First-principles data

## LiF (100) surface, ligand transfer F* + HCOOH → HCOO* + HF, which hands HCOO to a top Li atom (originally bonded to 5 F), 1.18 nm² cell
r2SCAN+rVV10 results
remark: the ligand ends on another atom
ZPVE correction to ΔE$_{rxn}$ (separated products relative to separated reactants): -0.11 eV

## a 3-atom Bi cluster on bare GaN(10-10), unreacted with the surface
DFT-PBEsol results
remark: the same calculation in r2SCAN+rVV10 missed its lab check
E(heaped or upright) − E(flat-lying): 1.30 eV

## hydroxylated m-HfO$_2$(-111) with 2.3 terminal and 2.3 bridging OH groups per nm², those unreacted O-H bonds that were held in place (3 per cell) around the step O-H* + Si2Cl6 → O-Si(SiCl3)Cl2* + HCl (SiCl3 = trichlorosilyl), 1.3 nm² cell
finite-field PBEsol results
remark: not checked against measurements; the product may have lower forms; each bond is taken as a local mode
total IR intensity of their stretching modes after the reaction step (electric field normal to the surface): 48 km/mol

## orthorhombic silicon carbodiimide nitride in Aea2, #41, Li-for-C substitution (Li$_\text{C}$)
DFT-HSE06 results
remark: the host's gap may be too narrow
(2+/3+) thermodynamic transition level above the valence band edge: 1.31 eV
(2+/3+) thermodynamic transition level below the conduction band edge: 4.48 eV
(+/2+) thermodynamic transition level above the valence band edge: 2.11 eV
(+/2+) thermodynamic transition level below the conduction band edge: 3.67 eV
(0/+) thermodynamic transition level above the valence band edge: 3.16 eV
(0/+) thermodynamic transition level below the conduction band edge: 2.62 eV

## α-aluminum(III) oxide, Zn-for-Al substitution adjacent to a N-for-O substitution (Zn$_\text{Al}$–N$_\text{O}$), charge -1, spin 1/2, about C1 symmetry, nucleus: Al with 5 O at 1.89 to 1.95 Å and 1 N at 1.94 Å, 1.94 Å from the atom with the most spin
DD-PBE0 on HSE06 geometries results
remark: the isotropic part lacks core polarization
isotropic ²⁷Al HFCC: -18.0 MHz
²⁷Al dipolar hyperfine coupling b (A$_∥$ = a$_{iso}$ + 2b): 1.20 MHz

## zircon-type hafnium(IV) silicate, F-for-O substitution adjacent to an Al-for-Si substitution (F$_\text{O}$–Al$_\text{Si}$), charge +1, spin 1/2, about C1 symmetry, nucleus: F with 1 Al at 1.73 Å and 2 Hf at 2.19 to 2.48 Å, part of the defect, 2.78 Å from the atom with the most spin
DD-PBE0 on HSE06 geometries results
a$_{iso}$(¹⁹F): -1.05 MHz
¹⁹F axial hyperfine parameter (A∥ − a$_{iso}$)/2: 8.27 MHz
N↑ − N↓ in the atom's Voronoi cell: 0.002 electrons

## amorphous In-Zn oxide (In:Zn = 1:5), O atom (bonded to 1 In and 3 Zn at 1.96 to 2.16 Å), defect-free, quenched sample 5
HSE06 on r2SCAN geometries results
remark: such values missed their lab check; a learned potential made the glass
¹⁷O NMR quadrupolar coupling parameter C_Q: 2.38 MHz

## cubic gallium(III) antimonide in F-43m, #216, in hydrostatic tension
DFT-r2SCAN results
d(Ga–Sb) of the most stretched bond at mean linear strain ε = 10%: 2.922 angstrom
d(Ga–Sb) of the most stretched bond at mean linear strain ε = 12%: 2.975 angstrom
d(Ga–Sb) of the most stretched bond at mean linear strain ε = 14%: 3.029 angstrom
d(Ga–Sb) of the most stretched bond at mean linear strain ε = 16%: 3.082 angstrom
d(Ga–Sb) of the most stretched bond at mean linear strain ε = 18%: 3.135 angstrom

## 4H-carborundum, F-for-C substitution adjacent to an Al-for-Si substitution (F$_\text{C}$–Al$_\text{Si}$), 4H polytype, charge 0, on the C site with 4 Si at 1.89 Å and the Si site with 4 C at 1.89 to 1.90 Å, atom: F with 1 Si at 1.70 Å and 1 Al at 1.85 Å, part of the defect
r2SCAN ΔSCF results
remark: such values missed their lab check, which had only other elements
F 1s BE shift referenced to the fluorine-on-carbon defect with charge +1: -0.51 eV
F 1s BE shift due to initial-state effects, relative to the F-on-C defect at q = +1: -0.74 eV
core-hole screening contribution to the F 1s binding-energy shift with respect to substitutional F_C with charge +1: 0.23 eV

## AlI$_3$* + CuI* → AlI$_4$* + Cu* step on the (101) facet of θ-phase CuAl$_2$ with Al/Cu termination
harmonic transition-state theory on rev-vdW-DF2 results
remark: this method missed its lab check on barriers; further bonds break past the saddle
common logarithm of the rate constant of the forward reaction in s⁻¹ per site, at 200 °C and unit coverages: 4.0
common logarithm of the rate constant of the forward reaction in s⁻¹ per site, at 300 °C and unit coverages: 5.6
common logarithm of the rate constant of the forward reaction in s⁻¹ per site, at 400 °C and unit coverages: 6.7
log10(k$_{rev}$/s⁻¹) at 300 °C, per site at unit coverages: 13.1

## rutile GeO2 in P42/mnm, N on O's site next to N on O's site, charge -1, spin 1/2, about C1 symmetry, nucleus: O with 3 Ge at 1.86 to 2.00 Å, 2.68 Å from the atom with the most spin
DFT-HSE06 results
¹⁷O A-tensor eigenvalue of smallest magnitude: -0.48 MHz
intermediate-magnitude principal value of the ¹⁷O hyperfine tensor: -0.73 MHz
¹⁷O principal hyperfine coupling constant (largest in magnitude): -8.47 MHz
core-polarisation term of the isotropic ¹⁷O HFCC: 1.75 MHz

## the reaction Cu(hfac)2(g) + HCOOH(g) → Cu(s) + 2 Hhfac(g) + CO2(g), Hhfac: hexafluoroacetylacetone (enol), hfac: hexafluoroacetylacetonate
RPBE//rev-vdW-DF2 results
remark: this method missed its lab check, putting depositions too far uphill
ΔE$_{el}$ for the reaction: -1.11 eV
reaction free energy at 200 °C with each gas at 1 bar: -1.95 eV
reaction free energy at 300 °C with each gas at 1 bar: -2.11 eV
reaction free energy at 400 °C with each gas at 1 bar: -2.28 eV

## amorphous Si$_3$N$_4$ with 4.3 × 10¹⁴ F/cm² and 4.3 × 10¹⁴ NH/cm², etch step (*N)SiF3 + CH3F(g) → *N(CH3) + SiF4(g) (CH3F breaking the last Si-N back bond; once the site has reacted with 2 HF), at the Si that starts bonded to F at 1.57, F at 1.58, F at 1.58 and N at 1.67 Å, whose 1.67 Å bond breaks, 1.16 nm² cell
transition-state theory on r2SCAN+rVV10 results
remark: this method missed its lab check on barriers; its edge-sharing tetrahedra may be unusually reactive; one patch of a glass that a learned potential made; one site of one small amorphous model; the surface is metastable, as it has a lower form
log10 of the rate of passage through the TS in s⁻¹ per free site from the gas-phase reactant at 1 Torr and 25 °C: -36.5
log10 of the rate of passage through the TS in s⁻¹ per free site from the gas-phase reactant at 1 Torr and 250 °C: -20.3
log10 of the rate of passage through the TS in s⁻¹ per free site from the gas-phase reactant at 1 Torr and 600 °C: -11.5
log₁₀ of the surface reaction rate constant k (s⁻¹) from the adsorbed state at 25 °C: -33.5
log₁₀ of the surface reaction rate constant k (s⁻¹) from the adsorbed state at 250 °C: -14.6
log₁₀ of the surface reaction rate constant k (s⁻¹) from the adsorbed state at 600 °C: -4.5

## gaseous TiCl2(NEt2), name: dichloro(diethylamido)titanium
G0W0@ωB97X-D3(BJ)//ωB97X-D3(BJ) results
remark: not checked against measurements
electron binding energy of occupied level 1, numbered downward from the highest with degenerate levels taken together: 8.2 eV
electron binding energy of occupied level 2, numbered downward from the highest with degenerate levels taken together: 9.4 eV
electron binding energy of occupied level 3, numbered downward from the highest with degenerate levels taken together: 11.2 eV
electron binding energy of occupied level 4, numbered downward from the highest with degenerate levels taken together: 11.4 eV
electron binding energy of occupied level 5, numbered downward from the highest with degenerate levels taken together: 11.7 eV
electron binding energy of occupied level 6, numbered downward from the highest with degenerate levels taken together: 12.2 eV

## rutile titanium(IV) oxide, H in an interstitial position adjacent to an Al-for-Ti substitution (H$_\text{i}$–Al$_\text{Ti}$), charge -1, spin 1/2, about C1 symmetry, nucleus: O with 3 Ti at 1.88 to 2.03 Å, 2.03 Å from the atom with the most spin
PBEsol on HSE06 geometries results
¹⁷O A$_{iso}$: 3.62 MHz
¹⁷O anisotropic hfi parameter (A∥ − a)/2: -1.72 MHz
¹⁷O quadrupolar coupling constant C$_Q$: 0.99 MHz
N↑ − N↓ in the atom's Voronoi cell: 0.011 electrons

## reaction Zr(N(CH3)2)* → Zr* + N(CH3)2* on Al-terminated D023-ZrAl3(110)
r2SCAN+rVV10//rev-vdW-DF2 results
remark: the same calculation in rev-vdW-DF2 missed its lab check; the barrier may be too low, as DFT didn't follow the whole path; an earlier saddle may be higher
reaction barrier measured from the adsorbed reactant: 1.06 eV

## Si(100)-(2×1), with one OH and one H on each dimer, and every OH on the same side of the row, those unreacted Si-H bonds that were held in place (2 per cell) around the step O-H* + O-MoO2Cl* → (O)2MoO2* + HCl (earlier: MoO2Cl2 binds at O-H and loses Cl as HCl), 1.2 nm² cell
finite-field PBEsol results
remark: not checked against measurements; another conformer than in r2SCAN+rVV10; each bond is taken as a local mode
total IR int. of their str. modes (before step, out-of-plane E-field): 15 km/mol

## diamond (carbon), substitutional Si adjacent to substitutional Mg (Si$_\text{C}$–Mg$_\text{C}$), in its lowest form at each charge
DFT-HSE06 results
algebraically smallest eigenvalue of P$_{ij}$, the elastic dipole tensor, in the 0 charge state (positive if the crystal expands): 10.7 eV
intermediate principal elastic dipole component, charge 0 (sign convention: positive = expansive): 60.8 eV
largest eigenvalue of the defect force-dipole tensor at charge 0 (positive when the defect expands the lattice): 60.8 eV

## gaseous Mg(OH)(hfac), name: (hexafluoroacetylacetonato)(hydroxo)magnesium
binary-encounter-Bethe (BEB) theory on G0W0 levels//ωB97X-D3(BJ) results
remark: not checked against measurements
electron-impact ionisation rate coefficient for Maxwellian electrons at kT = 2 eV: 2.2e-16 m³/s
electron-impact ionisation rate coefficient for Maxwellian electrons at kT = 3 eV: 2.2e-15 m³/s
electron-impact ionisation rate coefficient for Maxwellian electrons at kT = 5 eV: 1.7e-14 m³/s
electron-impact ionisation rate coefficient for Maxwellian electrons at kT = 10 eV: 1.1e-13 m³/s

## non-crystalline In–Ga–Zn oxide with [In]:[Ga]:[Zn] = 10:1:1, In atom (bonded to 5 O; 3.36 Å from the defect) at interstitial H (charge +1; as a hydroxyl; nearest metals Zn at 2.5 Å, In at 2.7 Å, In at 2.8 Å, In at 2.8 Å and In at 3.4 Å)
HSE06 on r2SCAN geometries results
remark: such values missed their lab check, which had only other elements; a learned potential made the glass
¹¹⁵In quadrupole coupling C_Q (eQV_zz/h): 257 MHz

## clean, fully strained Si$_{0.5}$Ge$_{0.5}$(001)-2×1, lattice-matched in plane to Si (strain −2.0%), reaction AsH3(g) → AsH2* + H* (dissociative adsorption; AsH2 goes to the Si atom and H to the Ge atom) at the two atoms of one dimer (bare Si and bare Ge), 2.36 nm² cell
HSE06-D3(BJ)//r2SCAN+rVV10 results
remark: not checked against measurements; one random arrangement of the alloy
precursor-state adsorption energy before reaction (negative = bound): -1.14 eV
overall reaction energy, from the separated reactants to the product: -2.07 eV

## beta-Ga2O3 in C2/m, P on O's site, on the O site with 4 Ga neighbours at a mean 2.01 Å, net spin 0 μB at charge +5 and 1 μB at charge +4
DFT-HSE06 results
remark: it has rearranged away from the named sites; the same atoms are lower as another defect; one charge is never the lowest (negative U); an unsure charge correction; the host also self-traps holes; such energies were too low in their lab check
E$_{em}$ for hole capture at q = +4 (vertical, if radiative): 0.54 eV

## hydroxylated monoclinic ZrO$_2$ (001) with a bridging OH density of 7.5 nm⁻², reaction O-H* + ZnEt2 → O-ZnEt* + C2H6 (first ligand exchange), 1.07 nm² cell
RPBE//r2SCAN+rVV10 results
remark: not checked against measurements
energy of adsorption of the unreacted species (exothermic taken as negative): 0.52 eV
energy of reaction ΔE$_r$ (reactants and products both separated): -1.28 eV
reaction energy at the best site found, after byproduct desorption and relative to the separated reactants: -1.24 eV
ΔE (separated reactants → adsorbed products, before desorption): -1.09 eV
energy required to desorb the gaseous product: -0.19 eV

## a bilayer of GaSe-type Ga2SeTe (Se-Ga-Ga-Te from the bottom) on SnSe2 in AbC BccB stacking, sites lettered from the bottom, anions in capitals, strained to a common lattice
DFT (LDA) results
remark: not checked against measurements; rough, as the gap is nearly or fully closed
energy relative to AbC AbbA stacking: 13.97 meV per unit cell
vertical distance between the nearest atomic planes of adjacent layers: 2.964 angstrom
ΔV (top vacuum − bottom vacuum): 573.3 mV
interlayer shear phonon frequency with the layers treated as rigid: 14.7 cm-1
rigid-layer LBM frequency: 27.2 cm-1